Simulation summary

r2SCAN meta-GGA predicts that a cadmium-on-chromium substitution (site 1 of 4) in potassium chromium sulfide KCr3S5 [C2/m] (1 in 12) (remark: not the ground state) has a calculated maximum bandgap in the neighbourhood of the Fermi energy of 0.652 eV and a calculated energy gap between occupied and unoccupied states of 0.000 eV. DFT (PBEsol) gives BaNi2Ge [P63/mmc] an E_f of -0.4 eV/atom. DFT-LDA gives a neutral calcium-on-lanthanum antisite defect (site 1 of 2) in calcium lanthanum telluride CaLa3Te4 [Cmmm] (32-atom cell, from the pure elements) an E_f of -0.2 eV. HSE12 gives Ti5Cr2C2N5 [R3m] a maximum atom-resolved spin moment of 2.502 μB. DFT-LDA gives the (10-10) surface of URhIn [P-62m] (18.5 Å film) an average DOS within approximately ±0.2 eV of the Fermi level of 2.393 states/eV per atom, a spin polarization P close to the Fermi level of 62.98 % and a maximum atom-resolved spin moment of 1.919 μB. HSE06 hybrid DFT gives the Mg-Y-Pd compound Mg2YPd [Cmcm] an average DOS within approximately ±0.4 eV of the Fermi level of 0.459 states/eV per atom. r²SCAN+SOC predicts that TbAl2 [Fd-3m] has an average DOS within approximately ±0.4 eV of the Fermi level of 0.620 states/eV per atom, a maximum atom-resolved spin moment of 5.960 μB and a magnitude of the largest atomic orbital magnetic moment of 0.400 μB. r2SCAN meta-GGA predicts that a (010) slab of calcium tin selenide CaSn2Se3 [C2/m] (19.0 Å film) has a calculated smallest direct gap of 0.559 eV. r2SCAN meta-GGA gives Li2Al2SeTe3 [C2] an electron effective mass of 0.37 m0. DFT (PBEsol) gives a two-dimensional (2D) nanosheet of nickel bismuth fluoride NiBi2F8 a maximum atom-resolved spin moment of 1.662 μB. r²SCAN+D3(BJ) predicts that the (010) surface of Ba2Bi2O2Te3 [C2/m] (8.7 Å film) has an E_surf of 0.6 J m⁻². DFT (PBEsol) predicts that a neutral magnesium-on-phosphorus antisite defect (site 1 of 3) in magnesium phosphide Mg5P8 [C2/m] (26-atom cell, P-rich) has an E_f of 3.7 eV.